First-principles data

the reaction CH3CH2I* → C2H5* + I* on Ir(111) precovered with 3.1 acac per nm², 1.61 nm² cell, acac: acetylacetonate by rev-vdW-DF2 (remark: the layer has a lower arrangement that the search missed; the layer rearranges into a higher form than its reference, and a lower one may exist; the search may have missed a lower arrangement of the layer; further bonds break past the saddle) → stretched C-I bond length in the TS geometry (bond breaking) 2.57 Å, magnitude of the imaginary frequency at the transition state in the rigid-slab approximation 70 cm-1, net Bader charge of the adsorbate at the transition state 0.07 e, zero-point vibrational energy correction to the forward reaction barrier -0.10 eV